[rev-vdW-DF2] SiO2(101) (α-cristobalite, 4.9 single silanols/nm²), band of the O-H stretch of weakly hydrogen-bonded OH bonded to Si (the lower in wavenumber of 2 such; 2 modes per cell) at the reacting site before the step O-H* + SiMe3(NC4H8) → O-SiMe2(NC4H8)* + CH4, 1.6 nm² supercell (remark: not checked against measurements): surface-normal component of the infrared intensity per cell = 33 km/mol